DFT results

Compound, Space group, Case, Functional, Remark, Total spin magnetic moment of the cell [μ_B], Maximum site-projected spin moment [μ_B]
MgCdZn2O4, Cmmm, "N_O (next to 2 Cd, 2 Mg and 2 Zn), 1/16 substitution", AM05, -, 1, 0.541
2H delafossite copper aluminum oxide, -, "Br_O, 1/16 substitution", PBEsol+U, "doubtful: the moment doesn't fit the electron count, so bands are partly filled on this k-mesh", 0.501, 0.094
Bi2SSe2, C2/m, "Ge_Bi, 1/14 substitution", LDA, "doubtful: the moment doesn't fit the electron count, so bands are partly filled on this k-mesh", 0.831, 0.117
ZrO2, Pca21, "Y substituting for Zr, 1 in 8", GGA-PBEsol, -, 0.983, 0.133
B-tantalum pentoxide, -, "Ga_Ta, with 25% gallium", LDA, -, 2, 0.668
MgZn5S5Te, P3m1, "As_S (site 5 of 5), 1/15 substitution", HSE, doubtful, 0.000, 0.138
Na2SnBr4, Cmmm, "Va_Br^{0} (5-fold site), 28-atom supercell", LDA, -, 1, 0.656
SnGaF5, C2/c, "Bi_Sn, with 25% bismuth", r²SCAN, -, 1, 0.176